With r2SCAN on r2SCAN+rVV10 geometries, we obtain for intact adsorbed Ta(NMe2)5 on dried a-SiO2 with strained, exposed Si atoms and 1.4 free OH groups per nm² (surface concentration Γ = 0.69 nm⁻²) (remark: one small patch, and a learned potential made the glass; the surface is metastable, as it has a lower form; at best metastable, as a reacted form is lower) a ΔE_vac relative to the adsorbate-free surface of -1.73 eV. Calculations on intact adsorbed hexafluorobutadiene on fluorinated monoclinic HfO2(-111) surface (18.3 F/nm²) (surface concentration Γ = 0.76 nm⁻²) with r2SCAN on r2SCAN+rVV10 geometries (remark: the surface is metastable, as it has a lower form) yield a ΔE_vac relative to the adsorbate-free surface of -0.33 eV. With r2SCAN on r2SCAN+rVV10 geometries, we obtain for intact adsorbed H2O2 on clean β-Si3N4(0001) slab (surface concentration Γ = 0.67 nm⁻²) (remark: the surface is metastable, as it has a lower form; at best metastable, as a reacted form is lower) a ΔE_vac relative to the adsorbate-free surface of -0.17 eV. Calculations on intact adsorbed AsH3 on amorphous Al2O3 with 7.2 F per nm² (coverage 0.90 per nm²) with r2SCAN on r2SCAN+rVV10 geometries (remark: one small patch, and a learned potential made the glass; the surface is metastable, as it has a lower form) yield a ΔE_vac relative to the adsorbate-free surface of -0.83 eV. Calculations on the adsorbed product of the step OH* + HCOOH → O2CH* + H2O on hydroxylated wurtzite ZnO(0001), with 5.6 bridging OH per nm² (coverage 0.92 per nm²) with r2SCAN on r2SCAN+rVV10 geometries (remark: the slab has an unscreened polarization field; the product may have lower forms) yield a ΔE_vac relative to the adsorbate-free surface of 0.70 eV.